We ran r2SCAN+rVV10 with HSE06 band edges on Ta(110) on Al2O3(01−12) (corundum structure) and found that its electron injection barrier is 3.57 eV.

We ran r2SCAN+rVV10 with HSE06 band edges on C2/m NbAs2(20-1) on I-42d MgGeAs2(110) (remark: this method failed a lab check: a barrier's change between two metals on one substrate) and found that its electron injection barrier is 0.817 eV and its hole injection barrier is 0.696 eV.

When a cubic HfN(100)/monoclinic Lu2Si2O7(110) stack, coincidence cell 2 is calculated with r2SCAN+rVV10 with HSE06 band edges (remark: this method failed a lab check: a barrier's change between two metals on one substrate), the electron injection barrier is 1.30 eV and the hole injection barrier is 5.43 eV.

In the lab, Pd on SiO2 (amorphous) shows a Schottky barrier for electrons of 4.2 eV (film). We ran r2SCAN+rVV10 with HSE06 band edges on a cubic Pd(111)/SiO2(101) (P4_12_12) stack (remark: this method failed a lab check: a barrier's change between two metals on one substrate) and found that its electron injection barrier is 3.70 eV and its hole injection barrier is 3.86 eV.

When V on an AlAs(001) substrate is calculated with r2SCAN with HSE06 band edges (remark: this method failed a lab check: a barrier's change between two contacts on one III–V crystal; this method failed a lab check: a barrier's change between two nitrides or other such compounds on Si or Ge), the electron injection barrier is 0.955 eV and the hole injection barrier is 1.04 eV.

When P-6m2 NbN(10-10) on Ia-3 Gd2O3(110) is calculated with r2SCAN+rVV10 with HSE06 band edges (remark: this method failed a lab check: a barrier's change between two metals on one substrate; 4f levels left out), the electron injection barrier is 2.21 eV and the hole injection barrier is 3.18 eV.

When Pm-3m TmIn3(111) on Pmc21 InGaN2(010) [wurtzite (10-10)] is calculated with r2SCAN+rVV10 with HSE06 band edges (remark: this method failed a lab check: a barrier's change between two metals on one substrate; 4f levels left out), the electron injection barrier is 0.00579 eV and the hole injection barrier is 1.59 eV.

We ran r2SCAN+rVV10 with HSE06 band edges on the VS2/single-layer PtSe2 contact (remark: this method failed a lab check: a barrier's change between two contacts, against spectra) and found that its electron injection barrier is 1.21 eV and its hole injection barrier is 0.533 eV.

We ran r2SCAN+rVV10 with HSE06 band edges on a hexagonal Ti2GaN(0001)/cubic MgO(100) stack (remark: this method failed a lab check: a barrier's change between two metals on one substrate) and found that its electron injection barrier is 2.54 eV and its hole injection barrier is 4.16 eV.

We ran r2SCAN+rVV10 with HSE06 band edges on the Au(100)/single-layer PtSe2 contact (remark: this method failed a lab check: a barrier's change between two contacts, against spectra) and found that its electron injection barrier is 0.890 eV and its hole injection barrier is 0.851 eV.

When a tetragonal FePt(101)/orthorhombic BeO2H2(101) stack is calculated with r2SCAN+rVV10 with HSE06 band edges (remark: this method failed a lab check: a barrier's change between two metals on one substrate), the electron injection barrier is 2.49 eV and the hole injection barrier is 5.11 eV.

When a cubic TbMg(111)/monoclinic CaGa4O7(100) stack is calculated with r2SCAN+rVV10 with HSE06 band edges (remark: this method failed a lab check: a barrier's change between two metals on one substrate; 4f levels left out), the electron injection barrier is -0.0528 eV and the hole injection barrier is 4.54 eV.

When an orthorhombic PtGe2(110)/rhombohedral LiCoO2(10-14) stack is calculated with r2SCAN+rVV10 with HSE06 band edges (remark: this method failed a lab check: a barrier's change between two metals on one substrate), the electron injection barrier is 2.07 eV and the hole injection barrier is 2.19 eV.

When Fm-3m Ca(100) on P21/m ZrSe3(001) is calculated with r2SCAN+rVV10 with HSE06 band edges (remark: this method failed a lab check: a barrier's change between two metals on one substrate), the electron injection barrier is -0.00324 eV and the hole injection barrier is 0.950 eV.

We ran r2SCAN with HSE06 band edges on TiN on an AlAs(110) substrate (remark: this method failed a lab check: a barrier's change between two contacts on one III–V crystal; this method failed a lab check: a barrier's change between two nitrides or other such compounds on Si or Ge) and found that its electron injection barrier is 0.677 eV and its hole injection barrier is 1.32 eV.

When a hexagonal Zr(10-11)/monoclinic MnPS3(001) stack is calculated with r2SCAN+rVV10 with HSE06 band edges (remark: this method failed a lab check: a barrier's change between two metals on one substrate), the electron injection barrier is 0.912 eV and the hole injection barrier is 2.07 eV.